Computed values

WC run on NbAu6Ni (P4/mmm) finished: density of states within about 0.4 eV of the Fermi level = 1.274 states/eV per atom
LDA run on rhombohedral Ge3Bi2Te6 (No. 160) finished: density of states within about 0.4 eV of the Fermi level = 0.233 states/eV per atom
GAM run on trigonal TiMo3S2Se4Te2 (No. 156) finished: density of states within about 0.4 eV of the Fermi level = 0.314 states/eV per atom, spin polarisation near the Fermi level = 3.26 %, largest spin moment on one atom = 0.157 μB
r2SCAN+D3(BJ) run on orthorhombic TiSn4 (No. 65) finished: density of states within about 0.4 eV of the Fermi level = 0.507 states/eV per atom, shear modulus (Hill average) = 38.33 GPa, Young's modulus (Hill average) = 98.15 GPa, Poisson's ratio (Hill average) = 0.280, longitudinal speed of sound in a polycrystal = 4.241 km/s, transverse speed of sound in a polycrystal = 2.344 km/s
PBEsol run on tetragonal MnRu4Sn3 (No. 139) finished: density of states within about 0.4 eV of the Fermi level = 0.502 states/eV per atom, shear modulus (Hill average) = 91.57 GPa, Young's modulus (Hill average) = 239.2 GPa, highest zone-centre vibration of the computed cell = 243.3 cm⁻¹, largest spin moment on one atom = 3.417 μB, Poisson's ratio (Hill average) = 0.306
r2SCAN run on cubic FeIr3 (No. 221), +2.25% axial strain in the [110] direction finished: density of states within about 0.4 eV of the Fermi level = 0.915 states/eV per atom, largest spin moment on one atom = 3.128 μB
LDA run on orthorhombic HfSb2 (No. 62) finished: density of states within about 0.4 eV of the Fermi level = 0.240 states/eV per atom
PBEsol run on cubic Cd2NF (No. 227), with the lattice vectors of Ca2NF finished: density of states within about 0.4 eV of the Fermi level = 0.274 states/eV per atom